The reaction Hf* + WF6(g) → [1 W in Hf's place, with 2 F adsorbed]* + HfF4(g) at a top Hf atom (originally bonded to 5 O) on pristine amorphous HfO2 surface (surface area of 1.19 nm² per cell) was studied in ωB97M-V//r2SCAN+rVV10 (remark: not checked against measurements; one patch of a glass that a learned potential made), where its reaction energy of the conversion equals -2.74 eV.

The reaction Zr* + TaF5(g) → [1 Ta in Zr's place, with 1 F adsorbed]* + ZrF4(g) at a top Zr atom (originally bonded to 6 O) on m-ZrO2(-111), clean surface (surface area of 1.33 nm² per cell) was studied in HSE06-D3(BJ)//r2SCAN+rVV10 (remark: not checked against measurements), where its reaction energy of the conversion equals -0.62 eV.

The reaction Zn* + GaCl3(g) → [1 Ga in Zn's place, with 1 Cl adsorbed]* + ZnCl2(g) at a top Zn atom (originally bonded to 3 O) on clean wurtzite ZnO(10-10) surface (surface area of 1.34 nm² per cell) was studied in rev-vdW-DF2//r2SCAN+rVV10 (remark: not checked against measurements), where its reaction energy of the conversion equals -1.27 eV.

The reaction In* + TaF5(g) → [1 Ta in In's place, with 2 F adsorbed]* + InF3(g) at a top In atom (originally bonded to 5 O) on clean bixbyite In2O3(111) (surface area of 1.78 nm² per cell) was studied in ωB97M-V//r2SCAN+rVV10 (remark: not checked against measurements), where its reaction energy of the conversion equals 0.25 eV.

Within HSE06-D3(BJ)//r2SCAN+rVV10, the reaction Al* + MoF6(g) → [1 Mo in Al's place, with 3 F adsorbed]* + AlF3(g) at a top Al atom (originally bonded to 3 O) on pristine amorphous Al2O3 surface (surface area of 1.11 nm² per cell) (remark: not checked against measurements; one patch of a glass that a learned potential made) is found to have a reaction energy of the conversion of -3.98 eV.

Within HSE06-D3(BJ)//r2SCAN+rVV10, the reaction Ti* + HfCl4(g) → [1 Hf in Ti's place]* + TiCl4(g) at a top Ti atom (originally bonded to 5 O) on clean anatase TiO2 (101) slab (surface area of 1.55 nm² per cell) (remark: not checked against measurements) is found to have a reaction energy of the conversion of 0.17 eV.

The reaction Ga* + SiF4(g) → [1 Si in Ga's place, with 1 F adsorbed]* + GaF3(g) at a top Ga atom (originally bonded to 3 O) on bare β-Ga2O3(010) (1.37 nm² cell) was studied in r2SCAN+rVV10 (remark: not checked against measurements; the surface is metastable, as it has a lower form), where its reaction energy of the conversion equals 0.31 eV.

The reaction Y* + MoF6(g) → [1 Mo in Y's place, with 3 F adsorbed]* + YF3(g) at a top Y atom (originally bonded to 5 O) on clean bixbyite Y2O3(111) (surface area of 1.94 nm² per cell) was studied in r2SCAN+rVV10 (remark: not checked against measurements), where its reaction energy of the conversion equals -5.35 eV.

Within HSE06-D3(BJ)//r2SCAN+rVV10, the reaction Mg* + SiCl4(g) → [1 Si in Mg's place, with 2 Cl adsorbed]* + MgCl2(g) at a top Mg atom (originally bonded to 5 O) on clean MgO(100) surface (surface area of 1.41 nm² per cell) (remark: not checked against measurements) is found to have a reaction energy of the conversion of -0.49 eV.

Within HSE06-D3(BJ)//r2SCAN+rVV10, the reaction Ni* + SiCl4(g) → [1 Si in Ni's place, with 2 Cl adsorbed]* + NiCl2(g) at a top Ni atom (originally bonded to 5 O) on clean NiO(100) surface (surface area of 1.38 nm² per cell) (remark: not checked against measurements) is found to have a reaction energy of the conversion of -0.82 eV.